Within LAK, In2GaAl3P3N3 (#8) (remark: doubtful: it includes the strain energy of another functional's geometry) is found to have a formation energy referenced to the P31m phases of In2GaAl3N6 and In2GaAl3P6 of 102.4 meV/atom.